Calculated properties

crystal, symmetry, functional, result
Bi4Sb4Te11Se, Pm, PBE+D3(BJ), mass density 7.261 g cm⁻³; mean NN distance 3.033 Å; unit-cell parameter a 7.461 Å; lattice constant b 4.307 Å; c 20.12 Å; lattice angle β of the conventional cell 97.16 °
hafnium titanium niobium carbide HfTi2Nb3C6, C2/m, DFT-PBEsol, mass density 7.965 g cm⁻³; mean NN distance 2.178 Å; unit-cell parameter a 13.63 Å; lattice constant b 3.135 Å; c 6.265 Å; lattice angle β of the conventional cell 103.1 °
Cs2PdHgI3Cl3, Fmm2, DFT-PBE, mass density 4.477 g cm⁻³; mean NN distance 2.779 Å; unit-cell parameter a 11.21 Å; lattice constant b 12.03 Å; c 11.67 Å; avg. NN distance (Cl) 2.356 Å
Sc3InGa2N6, P2/m, DFT-PBEsol, mass density 6.014 g cm⁻³; mean NN distance 2.189 Å; unit-cell parameter a 5.380 Å; lattice constant b 3.151 Å; c 7.707 Å; lattice angle β of the conventional cell 90.77 °
ordered Hf0.5Zr0.5Mn2, P63mc, DFT-PBEsol, mass density 9.926 g cm⁻³; mean NN distance 2.543 Å; unit-cell parameter a 4.844 Å; c 8.059 Å; mean separation ⟨d⟩ between zirconium and its 16 closest neighbors 2.887 Å; mean separation ⟨d⟩ between hafnium and its 16 closest neighbors 2.887 Å
Zr4S5O3, Pm, DFT-r2SCAN, mass density 4.221 g cm⁻³; mean NN distance 2.285 Å; unit-cell parameter a 6.799 Å; lattice constant b 3.462 Å; c 9.688 Å; lattice angle β of the conventional cell 98.54 °
GeC2O6, C222, DFT-PBE, mass density 3.308 g cm⁻³; mean NN distance 1.430 Å; unit-cell parameter a 4.492 Å; lattice constant b 8.312 Å; c 5.181 Å; mean separation ⟨d⟩ between carbon and its 4 closest neighbors 1.401 Å
GaAlSe3, Cm, DFT-PBEsol, mass density 5.008 g cm⁻³; mean NN distance 2.446 Å; unit-cell parameter a 16.18 Å; lattice constant b 3.800 Å; c 7.375 Å; lattice angle β of the conventional cell 102.7 °
Ga4SbP3, P-43m, DFT-PBEsol, mass density 4.651 g cm⁻³; mean NN distance 2.410 Å; unit-cell parameter a 5.606 Å; mean separation ⟨d⟩ between phosphorus and its 4 closest neighbors 2.390 Å; mean separation ⟨d⟩ between antimony and its 4 closest neighbors 2.550 Å
Hf3Nb5C7N, Amm2, DFT-r2SCAN, mass density 9.844 g cm⁻³; mean NN distance 2.236 Å; unit-cell parameter a 4.518 Å; lattice constant b 6.399 Å; c 12.81 Å; mean separation ⟨d⟩ between nitrogen and its 6 closest neighbors 2.289 Å
zinc tin oxide ZnSnO3, Ibam, DFT-PBE, mass density 4.336 g cm⁻³; mean NN distance 1.970 Å; unit-cell parameter a 10.44 Å; lattice constant b 11.35 Å; c 5.998 Å; mean separation ⟨d⟩ between tin and its 4 closest neighbors 1.962 Å
silver aluminum fluoride Ag2AlF5, P4/mmm, DFT-PBEsol, mass density 5.095 g cm⁻³; mean NN distance 2.015 Å; unit-cell parameter a 5.534 Å; c 3.594 Å; mean separation ⟨d⟩ between silver and its 10 closest neighbors 2.682 Å
intermetallic Ag3Ir, Pm-3m, DFT-PBE, mass density 12.78 g cm⁻³; mean NN distance 2.873 Å; unit-cell parameter a 4.062 Å; mean separation ⟨d⟩ between iridium and its 12 closest neighbors 2.873 Å; mean separation ⟨d⟩ between silver and its 12 closest neighbors 2.873 Å
cesium zinc mercury chloride Cs4ZnHgCl8, Pm, DFT-PBEsol, mass density 3.780 g cm⁻³; mean NN distance 2.671 Å; unit-cell parameter a 7.071 Å; lattice constant b 7.298 Å; c 9.809 Å; lattice angle β of the conventional cell 110.2 °
Al3GaN2As2, Fmm2, DFT-PBEsol, mass density 4.307 g cm⁻³; mean NN distance 2.088 Å; unit-cell parameter a 6.997 Å; lattice constant b 7.187 Å; c 10.07 Å; mean separation ⟨d⟩ between gallium and its 2 closest neighbors 2.116 Å
Zr2Pt2SiGe3, Pmm2, DFT (LDA), mass density 10.28 g cm⁻³; mean NN distance 2.616 Å; unit-cell parameter a 3.683 Å; lattice constant b 7.448 Å; c 4.819 Å; mean separation ⟨d⟩ between silicon and its 8 closest neighbors 2.688 Å
In2Ga6P6SbAs, P1, DFT-r2SCAN, mass density 4.681 g cm⁻³; mean NN distance 2.400 Å; unit-cell parameter a 6.957 Å; lattice constant b 8.011 Å; c 8.025 Å; mean separation ⟨d⟩ between arsenic and its 4 closest neighbors 2.478 Å
intermetallic LaYAl6, P-6m2, DFT-PBEsol, mass density 3.957 g cm⁻³; mean NN distance 2.848 Å; unit-cell parameter a 6.431 Å; c 4.566 Å; mean separation ⟨d⟩ between yttrium and its 12 closest neighbors 3.163 Å; mean separation ⟨d⟩ between lanthanum and its 12 closest neighbors 3.175 Å
MgGe2ZnO4, Cmmm, DFT-PBE, mass density 5.188 g cm⁻³; mean NN distance 2.171 Å; unit-cell parameter a 6.351 Å; lattice constant b 9.466 Å; c 3.183 Å; mean separation ⟨d⟩ between magnesium and its 6 closest neighbors 2.246 Å
tantalum tungsten titanium carbide TaWTi6C8, P2/m, DFT-PBEsol, mass density 7.712 g cm⁻³; mean NN distance 2.152 Å; unit-cell parameter a 5.291 Å; lattice constant b 3.052 Å; c 10.13 Å; lattice angle β of the conventional cell 100.0 °
Cs2Ge2ICl2Br3, P1, DFT (LDA), mass density 4.484 g cm⁻³; mean NN distance 2.779 Å; unit-cell parameter a 5.308 Å; lattice constant b 5.577 Å; c 10.62 Å; avg. NN distance (Cl) 2.402 Å
Mo3WS12, P4, r2SCAN+D3(BJ), mass density 3.762 g cm⁻³; mean NN distance 2.154 Å; unit-cell parameter a 5.779 Å; c 11.32 Å; mean separation ⟨d⟩ between tungsten and its 5 closest neighbors 2.286 Å; mean separation ⟨d⟩ between molybdenum and its 5 closest neighbors 2.292 Å
SiC7, P-43m, DFT-PBE, mass density 3.371 g cm⁻³; mean NN distance 1.633 Å; unit-cell parameter a 3.809 Å; mean separation ⟨d⟩ between silicon and its 4 closest neighbors 1.763 Å; mean separation ⟨d⟩ between carbon and its 4 closest neighbors 1.636 Å
sodium silver fluoride Na3AgF4, Pm-3m, DFT-PBEsol, mass density 3.912 g cm⁻³; mean NN distance 2.376 Å; unit-cell parameter a 4.752 Å; mean separation ⟨d⟩ between silver and its 6 closest neighbors 2.376 Å; mean separation ⟨d⟩ between sodium and its 6 closest neighbors 2.376 Å
gallium lanthanum yttrium oxide Ga2LaYO6, R32, DFT-r2SCAN, mass density 6.748 g cm⁻³; mean NN distance 2.038 Å; unit-cell parameter a 5.479 Å; c 13.16 Å; mean separation ⟨d⟩ between yttrium and its 3 closest neighbors 2.250 Å; mean separation ⟨d⟩ between lanthanum and its 3 closest neighbors 2.375 Å
zirconium tantalum carbide ZrTaC2, P4/mmm, DFT-PBE, mass density 10.22 g cm⁻³; mean NN distance 2.281 Å; mean separation ⟨d⟩ between tantalum and its 6 closest neighbors 2.292 Å; mean separation ⟨d⟩ between zirconium and its 6 closest neighbors 2.292 Å
Sc2TaNbO8, Cm, DFT-PBEsol, mass density 4.998 g cm⁻³; mean NN distance 1.933 Å; unit-cell parameter a 12.86 Å; lattice constant b 3.897 Å; c 6.821 Å; lattice angle β of the conventional cell 107.1 °
Al5InP3As3, Pm, DFT-PBEsol, mass density 3.507 g cm⁻³; mean NN distance 2.409 Å; unit-cell parameter a 6.896 Å; lattice constant b 3.990 Å; c 9.765 Å; lattice angle β of the conventional cell 90.03 °
Ge2BiSbTe5, Cm, DFT-PBEsol, mass density 6.710 g cm⁻³; mean NN distance 2.854 Å; unit-cell parameter a 13.46 Å; lattice constant b 6.051 Å; c 9.485 Å; lattice angle β of the conventional cell 134.5 °
In2Ga2P2SbAs, Cm, DFT-PBEsol, mass density 5.117 g cm⁻³; mean NN distance 2.475 Å; unit-cell parameter a 13.86 Å; lattice constant b 4.143 Å; c 7.206 Å; lattice angle β of the conventional cell 100.0 °
zirconium tin oxide ZrSn3O8, R-3, DFT-PBEsol, mass density 7.046 g cm⁻³; mean NN distance 2.076 Å; unit-cell parameter a 7.376 Å; c 8.633 Å; mean separation ⟨d⟩ between tin and its 6 closest neighbors 2.087 Å; mean separation ⟨d⟩ between zirconium and its 6 closest neighbors 2.136 Å
AlGa3P2As2, Fmm2, DFT-PBE, mass density 4.184 g cm⁻³; mean NN distance 2.417 Å; unit-cell parameter a 7.949 Å; lattice constant b 7.949 Å; c 11.25 Å; mean separation ⟨d⟩ between aluminum and its 4 closest neighbors 2.429 Å